{"compound": "amorphous SiO2 network", "system": "reaction Si-O + H2O → Si-OH + H-O of one molecule with one Si-O bond, for one 1.63 Å Si–O bond chosen for its low-energy transition state, attacked Si coordinated by 4 O, leaving O by 2 Si, Si–O–Si angle 117°", "method": "rev-vdW-DF2 on r²SCAN+rVV10 geometries", "remark": "the same calculation in r2SCAN+rVV10 missed its lab check on reaction energies; a learned potential made the glass; the attacked bond doesn't fully break", "reaction energy (from the free gas and the empty glass, negative if favourable) [eV]": -0.15}
{"compound": "elementary step BHI* + * → BH* + I* on Mo(321)", "method": "optB88-vdW//rev-vdW-DF2", "remark": "not checked against measurements", "reaction energy (each species adsorbed separately) [eV]": -1.56}
{"compound": "surface reaction cyclo[CH2CH2CH2CH2CH2CH2CH2CH2](ads) → cyclo[CH2CH2CH2CH2CH2CH2CH2CH](ads) + H(ads) on Cu(111)", "method": "rev-vdW-DF2", "remark": "not checked against measurements", "reaction energy (each species adsorbed separately) [eV]": 1.03}
{"compound": "bare Ru(0001)", "system": "reaction [C5H14NSi]* + Ti(NMe2)4 → NMe2* + [C5H14NSi]Ti(NMe2)3* (Ti(NMe2)4 = tetrakis(dimethylamido)titanium) at a full inhibitor layer of (dimethylamino)trimethylsilane (bound by SiMe3(NMe2) → SiC5H14N* + ½ H2; 1.9 per nm²), 1.57 nm² cell", "method": "rev-vdW-DF2//r²SCAN+rVV10", "remark": "not checked against measurements", "reaction energy (from the separated reactants to the adsorbed products) [eV]": 0.30}